Q: What does r²SCAN give for AlGaPd (I4mm)?
A: The E_f is -0.51 eV atom⁻¹.

Task: estimate the rev-vdW-DF2 result for Lu2CAt2 (P-3m1) (remark: doubtful: it includes the strain energy of another functional's geometry).
Answer: E_f -0.95 eV atom⁻¹

Task: estimate the HSE result for ordered La4PtSeTe1.5S0.5 (C2/m) (remark: doubtful: it includes the strain energy of another functional's geometry).
Answer: E_f -1.78 eV atom⁻¹

Q: What does GGA-PBEsol give for Y4Sb3Bi (I4/mmm)?
A: The E_f is -1.14 eV atom⁻¹.

Task: estimate the MS1 result for Pd2Pt12MoV (I4/mmm) (remark: doubtful: it includes the strain energy of another functional's geometry).
Answer: E_f -0.28 eV atom⁻¹

Q: What does r²SCAN give for NbAgO3 (P21/c)?
A: The E_f is -2.13 eV atom⁻¹.

Task: estimate the r²SCAN result for Ga2In2N3As (Cm).
Answer: E_f -0.11 eV atom⁻¹

Q: What does PET-OMat-S (machine-learned potential) give for ordered Ta0.8Nb0.2 (I4/m)?
A: The E_f is 0.00 eV atom⁻¹.

Task: estimate the GGA-PBEsol result for AlIn2 (C2/c).
Answer: E_f 0.08 eV atom⁻¹

Task: estimate the DFT-LDA result for a sheet of LuSbI6 (C2) (layer number N = 1) (remark: doubtful: it includes the strain energy of another functional's geometry).
Answer: E_f -1.15 eV atom⁻¹

Task: estimate the r²SCAN result for SnZrCa2P4 (P2/m).
Answer: E_f -0.98 eV atom⁻¹

Task: estimate the r²SCAN result for Cd2Rb2OSe2 (C2/m).
Answer: E_f -1.18 eV atom⁻¹

Task: estimate the PET-MAD-S 1.6 (machine-learned potential) result for AgAuZr4 (P4/mmm).
Answer: E_f -0.28 eV atom⁻¹

Task: estimate the PBEsol+D3 result for ordered Mg0.5Hg0.5Se (Pmn21) (remark: doubtful: it includes the strain energy of another functional's geometry).
Answer: E_f -0.68 eV atom⁻¹

Task: estimate the r²SCAN result for Ag3AuBa3 (C2/m).
Answer: E_f -0.40 eV atom⁻¹

Q: What does SevenNet-0 (machine-learned potential) give for In3Hg2Li3SeS7 (P1)?
A: The E_f is -0.73 eV atom⁻¹.